DFT results

formula	symmetry	theory	electron band mass [mₑ]	lab value
Cs2TiF5	Pmmm	r2SCAN+U	17.00	-
zinc-blende AlAs	-	r²SCAN	0.33	electron mass = 0.71 m_e (density-of-states, X minimum)
Rb3VTeSe3	R3m	r2SCAN+rVV10	1.60	-
NaIn(CO3)2	R-3	r²SCAN	0.96	-
Ge2B2O5	P1	r²SCAN	1.40	-
TlCuMnS2	I-4m2	r²SCAN	0.39	-
chalcopyrite ZnSiAs2	-	r²SCAN	0.35	-
BaTa2O6	Pmma	r²SCAN	0.67	-
SrLu2O4	Fd-3m	r²SCAN	0.42	-
CaMg2OsH8	P-3m1	r²SCAN	0.80	-
Ba3CaF8	I4/mmm	r²SCAN	0.88	-
HfS2	R-3m	r2SCAN+rVV10	0.58	-
Ra3CaPb2O6	P-3m1	r²SCAN	0.62	-
BaSr3Zr4Se12	Pm	r2SCAN+rVV10	0.63	-
GdHS	P63/mmc	r²SCAN	0.56	-
Ca3Ge4	P63/m	r²SCAN	1.30	-
K3CdPu2O9	P-3m1	r²SCAN	5.50	-
CsNaLiAs	P2_1/m	r2SCAN+rVV10	0.21	-
Cd(NH2)I	Pmma	r2SCAN+rVV10	0.30	-
alpha-SnO	P4/nmm	HSE06 + spin-orbit coupling	0.28	-
FrAsH	C2/m	r2SCAN+rVV10	0.34	-
ZnNi4O5	Immm	r2SCAN+U	0.31	-
RaSi(PO4)2	C2/m	r²SCAN	0.49	-
La2AgCuO2Se2	P-4m2	r²SCAN	0.33	-